A C atom (bonded to 2 H and O, and to Ru of the surface) of intact adsorbed HCHO on (2×2)-O/Ru(0001) (0.25 ML, hcp hollow) (surface coverage 0.99 nm⁻²) was studied in r2SCAN on r2SCAN+rVV10 geometries, where its atoms-in-molecules (AIM) charge on C in the ground state equals 0.30 e, its net Bader charge of the core-ionized carbon atom, core-hole charge included equals -0.59 e and its increase in the adsorbate's Bader electron population with the core hole (an overestimate of the charge transfer) equals 0.79.
Within r2SCAN on r2SCAN+rVV10 geometries, a C atom (bonded to 3 H and C; 2.9 Å above the adsorbate-free surface's top heavy atom) of intact adsorbed AlEt3 on clean α-Al2O3(0001) (surface coverage 0.73 nm⁻²) (remark: at best metastable, as a reacted form is lower) is found to have an atoms-in-molecules (AIM) charge on C in the ground state of -0.03 e, a net Bader charge of the core-ionized carbon atom, core-hole charge included of -1.10 e and an increase in the adsorbate's Bader electron population with the core hole (an overestimate of the charge transfer) of 0.10.
A C atom (in C2H4O; bonded to 3 H and C) of reacted MeCHO (inserted into a surface Si-O bond) on amorphous SiO2 with 4.1 F per nm² (coverage 0.69 per nm²) was studied in r2SCAN on r2SCAN+rVV10 geometries (remark: one small patch, and a learned potential made the glass; the surface is metastable, as it has a lower form; other products may be lower), where its atoms-in-molecules (AIM) charge on C in the ground state equals 0.10 e, its net Bader charge of the core-ionized carbon atom, core-hole charge included equals -1.12 e and its increase in the adsorbate's Bader electron population with the core hole (an overestimate of the charge transfer) equals 0.16.
A C atom (in C9H17HfN2; bonded to H, 2 C and Hf; one of 5 alike) of the adsorbed product of the step HfCp(NMe2)3 → Hf(C5H5)(NMe2)2* + NMe2* on clean Si(100)-p(2×2) with buckled dimers (surface coverage 0.85 nm⁻²) was studied in r2SCAN on r2SCAN+rVV10 geometries (remark: the product may have lower forms), where its atoms-in-molecules (AIM) charge on C in the ground state equals -0.24 e, its net Bader charge of the core-ionized carbon atom, core-hole charge included equals -1.28 e, its increase in the adsorbate's Bader electron population with the core hole (an overestimate of the charge transfer) equals 0.26 and its difference between the highest and lowest initial-state C 1s shifts of like atoms equals 0.22 eV.
Within r2SCAN on r2SCAN+rVV10 geometries, a C atom (bonded to 3 H and C) of intact adsorbed SiMe3(OEt) on bare TiN(100) (coverage 0.86 per nm²) (remark: the hole is probably overscreened in this small cell) is found to have a net Bader charge of the core-ionized carbon atom, core-hole charge included of -1.18 e and an increase in the adsorbate's Bader electron population with the core hole (an overestimate of the charge transfer) of 0.62.
A C atom (in C2F3O; bonded to O and C, and to Si and Ni of the surface) of reacted CF3COOH (split into OH (on Si) and C2F3O (on Ni and Si)) on bare NiSi (010) substrate (Pnma axes, b < a, c) (surface coverage 0.89 nm⁻²) was studied in r2SCAN on r2SCAN+rVV10 geometries (remark: the thin slab distorts; the surface is metastable, as it has a lower form; other products may be lower), where its atoms-in-molecules (AIM) charge on C in the ground state equals -0.19 e, its net Bader charge of the core-ionized carbon atom, core-hole charge included equals -0.77 e and its increase in the adsorbate's Bader electron population with the core hole (an overestimate of the charge transfer) equals 0.82.
A C atom (in C8H10O2Ru; bonded to 3 H and C; one of 2 alike) of the adsorbed product of the step Ru(dmbd)(CO)3 → Ru(dmbd)(CO)2* + CO* (dmbd = 2,3-dimethylbutadiene) on bare Al(111) (coverage 0.91 per nm²) was studied in r2SCAN on r2SCAN+rVV10 geometries (remark: the product may have lower forms), where its atoms-in-molecules (AIM) charge on C in the ground state equals 0.01 e, its net Bader charge of the core-ionized carbon atom, core-hole charge included equals -1.14 e and its increase in the adsorbate's Bader electron population with the core hole (an overestimate of the charge transfer) equals 0.60.
Within r2SCAN on r2SCAN+rVV10 geometries, a C atom (in C5H7O2; bonded to O and 2 C, and to N of the surface) of reacted acetylacetone (enol) (split into C5H7O2 (on Al and N) and H (on N)) on clean AlN(10-10) (surface coverage 1.08 nm⁻²) (remark: other products may be lower) is found to have an atoms-in-molecules (AIM) charge on C in the ground state of 0.83 e, a net Bader charge of the core-ionized carbon atom, core-hole charge included of -0.24 e and an increase in the adsorbate's Bader electron population with the core hole (an overestimate of the charge transfer) of 0.56.
Within r2SCAN on r2SCAN+rVV10 geometries, a C atom (bonded to 2 H, C and Sn; one of 4 alike) of gaseous tetraethyltin (SnEt4) (isolated-molecule calculation) is found to have an atoms-in-molecules (AIM) charge on C in the ground state of -0.33 e and a net Bader charge of the core-ionized carbon atom, core-hole charge included of -1.17 e.
Within r2SCAN meta-GGA, a C antisite on the Si site neighboring a C self-interstitial in 4H-silicon carbide (No. 186) (4H polytype, charge +2, on the Si site with 4 C at 1.88 to 1.89 Å, atom: C with 3 C at 1.40 to 1.46 Å, part of the defect) is found to have a QTAIM atomic charge of C in the ground state of -0.08 e.
Within r2SCAN on r2SCAN+rVV10 geometries, a C atom (in C2H6N; bonded to 3 H and N; one of 2 alike) of reacted SiMe3(NMe2) (split into C3H9Si (on N) and C2H6N (on Ta)) on uncovered, distorted (100) face of TaN in its cubic phase (surface coverage 0.65 nm⁻²) (remark: the thin slab distorts; the surface is metastable, as it has a lower form; other products may be lower) is found to have an atoms-in-molecules (AIM) charge on C in the ground state of 0.38 e, a net Bader charge of the core-ionized carbon atom, core-hole charge included of -0.79 e, an increase in the adsorbate's Bader electron population with the core hole (an overestimate of the charge transfer) of 0.42 and a difference between the highest and lowest initial-state C 1s shifts of like atoms of 0.16 eV.
Within r2SCAN on r2SCAN+rVV10 geometries, a C atom (in C2H3O2; bonded to 3 H and C) of reacted acetic acid (split into C2H3O2 (on Hf) and H (on O)) on F-terminated amorphous HfO2 (6.7 F nm⁻²) (surface coverage 0.84 nm⁻²) (remark: one small patch, and a learned potential made the glass; the surface is metastable, as it has a lower form; other products may be lower) is found to have an atoms-in-molecules (AIM) charge on C in the ground state of 0.02 e, a net Bader charge of the core-ionized carbon atom, core-hole charge included of -1.11 e and an increase in the adsorbate's Bader electron population with the core hole (an overestimate of the charge transfer) of 0.13.
Within r2SCAN on r2SCAN+rVV10 geometries, a C atom (bonded to H, O and 2 C) of intact adsorbed iPrOH on clean NiAl(110) (surface coverage 1.08 nm⁻²) is found to have an atoms-in-molecules (AIM) charge on C in the ground state of 0.38 e.
Within r2SCAN on r2SCAN+rVV10 geometries, a C atom (in CO; bonded to O, and to 3 Pt of the surface) of the adsorbed product of the step Ru(dmbd)(CO)3 → Ru(dmbd)(CO)2* + CO* (dmbd = 2,3-dimethylbutadiene) on clean (111) surface of platinum (surface coverage 0.94 nm⁻²) (remark: the program warned about the relaxation's electronic state; the product may have lower forms) is found to have an atoms-in-molecules (AIM) charge on C in the ground state of 0.87 e, a net Bader charge of the core-ionized carbon atom, core-hole charge included of 0.11 e and an increase in the adsorbate's Bader electron population with the core hole (an overestimate of the charge transfer) of 1.21.
Within r2SCAN on r2SCAN+rVV10 geometries, a C atom (bonded to H, 2 C and Mg; C-C 1.42 Å, C-Mg 2.32 Å; one of 4 alike) of gaseous bis(ethylcyclopentadienyl)magnesium (Mg(EtCp)2) (isolated-molecule calculation) is found to have an atoms-in-molecules (AIM) charge on C in the ground state of -0.20 e and a net Bader charge of the core-ionized carbon atom, core-hole charge included of -1.30 e.
Within r2SCAN meta-GGA, an extra C atom in amorphous Ta36Si14N50 (in one cell, at the highest saddle of the easiest endless path, with nearby atoms Si 1.84, Ta 2.03, Ta 2.11, Ta 2.37 Å away) (remark: a learned potential made the glass) is found to have a Bader atomic charge q(C) of -1.96 e, a C partial volume (approx.) of 7.3 Å³ and a largest displacement of any host atom (here N) of 0.83 Å.